Calculated properties

- PdTeSe in P3̄m1: rVV10 formation enthalpy -0.26 eV atom⁻¹
- V₈Cd in I4/mmm: PET-MAD-S 1.6 (machine-learned potential) (remark: without LO-TO splitting) top zone-centre optical mode 304 cm⁻¹